Simulation summary

bare W(110) vs. a-SiO₂ (4.1 OH/nm²), initial uptake of HfCl4 after the inhibitor benzotriazole (100 Pa; a full layer wherever it stays), precursor partial pressure 10 Pa
functional: transition-state theory on rev-vdW-DF2//r2SCAN+rVV10 (no better than guessing on published processes)
remark: this method missed its lab check on sticking probabilities; first steps on ideal surfaces, not a film's selectivity; one patch of a glass that a learned potential made; the limits are for a further step that takes 1 s or no time; the slab has a lower form; this approach missed its lab check on selectivity; uptake on SiO2 may be too low; uptake on W(110) may be too high
lower bound on the base-10 logarithm of the uptake rate on W(110) relative to SiO₂ at 250 °C: 0.7
lower bound on the base-10 logarithm of the uptake rate on W(110) relative to SiO₂ at 350 °C: -1.6
maximum log10 ratio of uptake rates, W(110) over SiO₂, at 250 °C (upper bound): 3.3
maximum log10 ratio of uptake rates, W(110) over SiO₂, at 350 °C (upper bound): 3.4